- a shorted capacitor of polar (Pca21) Hf0.5Zr0.5O2 (001) between N-ended WN(0001) electrodes, 8 cation planes thick, ordered alloy, NiAs-type WN strained to fit the film, abrupt single-domain model, polarization counted from cubic fluorite, at the interface that the polarization points toward: r²SCAN+rVV10 (remark: not checked against measurements; the electrode is strained by up to 7.2%; the relaxation didn't fully converge; an electrode reconstructed; the film reconstructed here) number of contacts per unit area between film Hf and electrode W atoms 15.1 per nm², minimum d(Hf–W) across the interface (film Hf, electrode W) 3.07 Å, mean separation of film Hf and electrode W atoms in contact across the interface 3.65 Å
- ferroelectric o-phase (Pca21) Hf0.5Zr0.5O2 (001) layer between two grounded W (110) contacts, 8 cation planes thick, ordered alloy, bcc W strained to fit the film, abrupt single-domain model, polarization counted from cubic fluorite, with 1/2 O removed and 1/2 F added for each outermost cation at its top interface, polarized toward the top interface, at the interface that the polarization points away from: r²SCAN+rVV10 (remark: not checked against measurements) number of contacts per unit area between film Hf and electrode W atoms 15.1 per nm², minimum d(Hf–W) across the interface (film Hf, electrode W) 2.95 Å, mean separation of film Hf and electrode W atoms in contact across the interface 3.52 Å